compound & case & functional & remark & result \\
\hline
atomic H adsorbed on Rh(111) precovered with 7.9 NH per nm² & 1.01 nm² cell & RPBE//rev-vdW-DF2 & the same calculation in rev-vdW-DF2 missed its lab check on clean surfaces & E$_f$ [reference species: H$_2$(g)] 0.18 eV; change in adsorbate binding energy from the clean surface (positive = weakened, negative = strengthened) 0.56 eV \\
AlH$_2$ on Ru(0001) & - & optB88-vdW//rev-vdW-DF2 & the same calculation in rev-vdW-DF2 missed its lab check & E$_{form}$ (ref. Al(s), H$_2$(g)) -1.77 eV \\
F_O in low-density a-InGaZnO$_4$ (4.75 g/cm³) & averaged across sites, E$_F$ at the CBM, relative to half the F$_2$ and half the O$_2$ energies & r2SCAN & a learned potential made the glass; not checked against measurements & defect formation energy E^f[X^q] for q = +1 -0.79 eV \\
CH$_3$C(CH$_2$)(CH$_3$)N adsorbed on Mo(110) with an Cl precoverage of 7.1 nm⁻² & slab cell with a surface area of 1.12 nm² & r²SCAN+rVV10//rev-vdW-DF2 & the same calculation in rev-vdW-DF2 missed its lab check on clean surfaces; the layer rearranges into a higher form than its reference, and a lower one may exist & E$_f$ [CH$_4$(g)/NH$_3$(g)/H$_2$(g) reference] 2.96 eV; change in adsorbate binding energy from the clean surface (positive = weakened, negative = strengthened) 1.58 eV \\
CH$_3$CH$_2$CH$_2$C on Ir(111) & - & optB88-vdW//rev-vdW-DF2 & the same calculation in rev-vdW-DF2 missed its lab check & formation energy relative to CH$_4$(g) and H$_2$(g) 1.80 eV \\